1. NH$_3$-induced splitting of Ti(OH)$_3$-OTi(OH)$_3$ (TiO$_2$ model cluster) at its Ti–O bond under aqueous conditions, explicit solvation by 3 further H2O, 1 mol dm⁻³ etchant, mechanism in which the metal first coordinates the new ligand: LC-ωPBE-D3(BJ)/SMD//B3LYP-D4 (remark: this method missed its lab check; includes the metal's uptake of water; the metal may hold too few waters; forms with a further bridge, which can be much lower, were left out) relative free energy of the pre-cleavage intermediate carrying a new non-aqua ligand on the metal (25 °C, sum of isolated reactants set to zero) 2.9 kJ/mol, ΔG$_{TS2}$ relative to the free reactants (Ti-O breaking, T = 25 °C) 32.6 kJ/mol